DFT results

compound	space group	system	theory	remark	result
Al substituting for Ni at the (110) twin boundary in MnP-type NiSi	-	one solute atom per 0.68 nm²	DFT-PBEsol	not checked against measurements	min E_seg vs. substitutional solute in bulk NiSi (E_seg < 0: segregation favored) -0.64 eV
N_O in a-InGaZnO4	-	host O site with Ga/Zn/In/In neighbours originally at 1.90/2.13/2.18/2.25 Å	DD-PBE0	a learned potential made the glass; not checked against measurements, and a related check on crystals missed; one site in one model	transition level (1-/1+) below E_c 1.40 eV; transition level (1-/1+) above E_v 2.13 eV
α-cristobalite SiO2(101) with 4.9 single silanols per nm²	-	C atom (in CH3Cl3Mo; bonded to 3 H and Mo) of the adsorbed product of the step O-MoCl4* + AlMe3 → O-MoMeCl3* + AlMe2Cl (earlier: MoCl5 binds at O-H and loses Cl as HCl), coverage 0.61 per nm²	r2SCAN ΔSCF on r2SCAN+rVV10 geometries	its lab check passed, but had no case like this; the product may have lower forms	carbon 1s ionisation energy referred to the adsorbate-free surface's vacuum level after calibration against a single measured line 290.07 eV
MgO	-	interstitial Cu (Cu_i), most stable configuration on the diffusion path	DFT-r2SCAN	not checked against measurements	relaxation volume ΔV_rel of the +1 charge state, Fermi energy at the valence band edge 20.8 Å3; Ω_rel for q = +1 with E_F at the conduction-band minimum 30.6 Å3
atomic N on GaN(0001) with three NH2 and one NH3 per four top Ga atoms	-	θ = 0.95 nm⁻²	RPBE-D3//r2SCAN+rVV10	not checked against measurements; the slab has an unscreened polarization field; at best metastable, as a reacted form is lower in r2SCAN+rVV10	adsorption energy (negative if bound) -0.11 eV; adsorption energy relative to ½ N2 4.95 eV
bare C54-TiSi2(001)	-	reaction BuPO3H2 → C4H10O3P* + H* (by C-H scission; BuPO3H2 = butylphosphonic acid), 1.57 nm² cell	r2SCAN+rVV10	other bonds change too; the slab has a lower form	Bader charge of the reacting Ti atom at the transition state 1.38 e; Bader charge of the reacting Si atom at the transition state -0.27 e; Bader charge of the reacting C atom at the transition state -0.32 e; Bader charge of the reacting H atom at the transition state -0.29 e
TiN(001)–amorphous Al2O3–TiN(001) junction with O added at an areal density of 5.2 nm⁻²	-	O atom (bonded to 2 Al at 1.78 to 1.80 Å and 1 Ti at 2.03 Å; 3.0 Å from the defect's centre; 2.1 Å into the amorphous Al2O3 from the electrode's outer plane) at an N vacancy (in the electrode's outer plane) in a stack	LAK ΔSCF on r2SCAN geometries	atoms' shifts narrowly missed their lab check; one small model of the interface; the stack has a lower, rebuilt form; includes a wider rearrangement of the stack; atoms move off their sites; the oxide's binding energies are probably too high	O 1s CEBE (zero at E_F, scale calibrated to one measured line) 531.23 eV
bixbyite In2O3	Ia-3	interstitial Li (Li_i), 1E20 defects/cc, defect charge +1, free-carrier scattering off	HSE06 (partly with r2SCAN force constants) + T-matrix and Boltzmann transport	the same calculation in r2SCAN missed its lab check on dopants that give free carriers; the defect's scattering is probably a little low	average inverse relaxation time for phonon-defect scattering at 0.5 THz 0.0097 ns⁻¹; average inverse relaxation time for phonon-defect scattering at 1 THz 0.17 ns⁻¹; average inverse relaxation time for phonon-defect scattering at 1.5 THz 0.97 ns⁻¹; average inverse relaxation time for phonon-defect scattering at 2 THz 3.8 ns⁻¹; average inverse relaxation time for phonon-defect scattering at 3 THz 48 ns⁻¹; average inverse relaxation time for phonon-defect scattering at 4 THz 60 ns⁻¹
an extra O atom in amorphous MoN	-	mean over cells, without zero-point energy	PBEsol on rescaled r2SCAN geometries	not checked against measurements; a most stable site has a host atom moved to another place, and a lower one may have been missed; an unconverged hop may be higher; leaves out a cell with no converged saddle; for H in metallic glasses such barriers are mostly above the measured ones; a learned potential made the glass	activation barrier for diffusion 2.42 eV
gaseous WOF4(NHMe2)⁻	-	doublet, anion of: (dimethylamine)tetrafluorooxotungsten	ωB97X-D3(BJ)	-	smallest F–W–N bond angle 74 degrees; θ_max(F–W–N) 80 degrees; smallest F–W–O bond angle 103 degrees; θ_max(F–W–O) 104 degrees; N–W–O valence angle 175 degrees
β-Ga2O3 (space group C2/m) doped with 9.5×10²⁰ cm⁻³ Hf substituting for 2.5% of the Ga	-	ordered array of neutral impurities, 6 nearest-neighbor O, pure host's r2SCAN lattice, spin-orbit coupling neglected	DFT-r2SCAN	not checked against measurements	band velocity at E_F normalised to the undoped value after correction for band folding by the dopant array 0.98; spectral weight of the band crossing E_F after unfolding 98 %; fraction of the band's weight on hafnium at the Fermi surface 0.8 %; band weight on replaced host atom (undoped, at FS) 1.3 %
clean Mo(110)	-	surface Mo atom (bonded to 10 Mo, and to N of the adsorbate; level with the adsorbate-free surface's top heavy atom) beside reacted trisilylamine (split into H7NSi3 (on Mo) and 2 × H (on Mo)), θ = 0.89 nm⁻²	RPBE ΔSCF on r2SCAN+rVV10 geometries	its lab check passed, but had no case like this; other products may be lower	molybdenum 3d5/2 electron binding energy below the Fermi level after calibration against a single experimental peak 227.78 eV; Mo 3d5/2 BE shift from the substrate signal -0.12 eV
oxidation of the Si-Sn bond in the SiGeSn cluster model Si(OH)3-SnH3 by aqueous peracetic acid	-	microsolvated by 3 additional H2O, c(etchant) = 1 mol/L, oxidation in multiple steps	LC-ωPBE-D3(BJ)/SMD//B3LYP-D4	this method missed its lab check	activation free energy at 25 °C (largest rise from the reactants or any earlier minimum) 84.6 kJ/mol; log10 of the pseudo-first-order Eyring rate constant per bond in s⁻¹ at 25 °C and 1 mol/L etchant -2.0
a free-standing (100) film of 8 cation layers cut from tetragonal (P42/nmc) HfO2	-	indexed on a 3.6 × 3.6 × 5.2 Å cell, with 2 H2O taken up on each face per 37 Å² cell	one-shot HSE06 on r2SCAN+rVV10 orbitals and geometries	this method missed its lab check; sensitive to the arrangement of H; the k-mesh can miss a band edge	ionization energy (IE) from the bulk VBM to the mean vacuum level of the two faces 6.19 eV
gaseous Rh(MeCp)(CO)⁻	-	doublet, anion of: carbonyl(methylcyclopentadienyl)rhodium	ωB97X-D3(BJ)	-	Hirshfeld charge q(Rh) 0.02 e; Hirshfeld charge on the MeCp ligand -0.61 e; Hirshfeld charge on the CO ligand -0.41 e; Hirshfeld spin density on Rh 0.76; Hirshfeld ρ_spin(MeCp) 0.14; Hirshfeld spin population on the carbonyl ligand 0.11
SiOC(CF3)(CHC(CF3)(O))* → hfac* + Si* on the Ir(211) surface	-	hfac: hexafluoroacetylacetonate	harmonic transition-state theory on optB88-vdW//rev-vdW-DF2	the same calculation in rev-vdW-DF2 missed its lab check on barriers	lg(k_fwd/s⁻¹) at 200 °C 1.3; lg(k_fwd/s⁻¹) at 300 °C 3.5; lg(k_fwd/s⁻¹) at 400 °C 5.0; base-10 logarithm of the per-site reverse rate constant in s⁻¹ at 300 °C and unit coverages 5.4